Computed values

Q: What does GGA-PBEsol give for rhombohedral Ti2GaCuO6 (space group R3)?
A: The effective mass of electrons is 2.72 mₑ.

Q: What does GGA-PBEsol give for tetragonal Al3CuCo2 (space group P4/mmm) (+0.75% biaxial strain in the (100) plane)?
A: The density of states N(E) averaged over approximately E_F ± 0.2 eV is 0.414 states/eV per atom, the E(ε) − E(0) is 1.150 meV atom⁻¹ and the mean in-plane normal stress in the tension-positive convention is 2.012 GPa.

Task: estimate the LDA result for orthorhombic AlInPAs (space group Pmm2) (+3% uniaxial strain along [001], other dimensions held).
Answer: calculated smallest direct gap 0.674 eV

Task: estimate the LAK result for Ti2MoNi (space group Fm-3m).
Answer: density of states N(E) averaged over approximately E_F ± 0.2 eV 0.456 states/eV per atom and ⟨v_F⟩ 3.547 10⁵ m/s

Task: estimate the TPSS result for trigonal Hf2CaBa3S8 (space group P-3m1) (remark: doubtful: it includes the strain energy of another functional's geometry).
Answer: formation enthalpy -1.85 eV/atom

Q: What does GGA-PBEsol give for orthorhombic VWNb2S8 (space group Cmmm)?
A: The formation enthalpy is -0.81 eV/atom.

Task: estimate the rVV10 result for rhombohedral RhCu2Cl6 (space group R-3).
Answer: lowest q = 0 optical phonon frequency ν_opt (minus sign if imaginary) 55.29 cm⁻¹

Task: estimate the GGA-PBEsol result for hexagonal Cu6NbY2 (space group P6/mmm) (remark: without LO-TO splitting).
Answer: ω_max(Γ) 254 cm⁻¹

Task: estimate the rVV10 result for monoclinic C24H16 (space group P2_1) (at 2 GPa).
Answer: lowest q = 0 optical phonon frequency ν_opt (minus sign if imaginary) 32.74 cm⁻¹

Task: estimate the GGA-PBEsol result for rhombohedral InAg3Se2 (space group R32).
Answer: volume per atom 21.2 Å³ per atom

Q: What does GGA-PBEsol give for Ta3Ru3AgAl (space group Pmm2)?
A: The volume per atom is 15.5 Å³ per atom.

Task: estimate the r²SCAN result for rhombohedral Cu6Ir (space group R-3m) (+0.5% uniaxial strain along [0001]).
Answer: density of states N(E) averaged over approximately E_F ± 0.2 eV 0.379 states/eV per atom, E(ε) − E(0) 0.229 meV atom⁻¹ and applied uniaxial stress (σ > 0 for tension) 1.421 GPa

Task: estimate the N12 result for rhombohedral MoMn2N (space group R-3m) (remark: not the ground state).
Answer: total magnetic moment per atom 0.66 μB per atom

Q: What does LDA give for tetragonal ZnNi3 (space group I4/mmm)?
A: The density of states N(E) averaged over approximately E_F ± 0.2 eV is 1.086 states/eV per atom, the DOS spin polarization near E_F is -39.04 % and the largest atomic spin magnetic moment is 0.334 Bohr magnetons.

Q: What does HSE06 give for tetragonal RhRuHf6 (space group I4/mmm)?
A: The formation enthalpy is -0.44 eV/atom.

Q: What does LDA give for tetragonal ZnSe (space group P4_2/mnm) (-1.5% biaxial strain in the (100) plane)?
A: The calculated smallest direct gap is 1.150 eV.
Measurements on unstrained ZnSe (zincblende, F-43m) find a band gap of 2.7 eV (298 K).

Task: estimate the HSE06 result for HfPd6Al (space group Amm2).
Answer: formation enthalpy -0.93 eV/atom

Task: estimate the GGA-PBEsol result for hexagonal FePu2 (space group P-62m) (remark: doubtful).
Answer: volumetric mass density 15.65 g/cc, mean nearest-neighbour distance 2.762 Å, unit-cell edge length a 7.350 Å and unit-cell parameter c 3.700 Å

Task: estimate the r2SCAN+SOC result for cubic InCo2U (space group Fm-3m) (remark: doubtful).
Answer: total magnetic moment per atom 0.09 μB per atom

Task: estimate the GGA-PBEsol result for monoclinic InCu6Y6Ge2 (space group C2/m).
Answer: calculated band gap 0.00 eV

Q: What does WC give for rhombohedral Co3MnHf2 (space group R-3m) (-1.5% biaxial strain in the (0001) plane)?
A: The calculated band gap is 0.00 eV.

Task: estimate the r²SCAN result for tetragonal Sn4Ag4EuSr (space group P4mm).
Answer: DOS spin polarization near E_F 39.92 % and largest atomic spin magnetic moment 6.519 Bohr magnetons

Task: estimate the HSE12s result for Y3CoTe (space group P21/m).
Answer: calculated band gap 0.00 eV

Task: estimate the HSE06 result for tetragonal Ru4CrV5 (space group P4/mmm).
Answer: bulk modulus K 281 GPa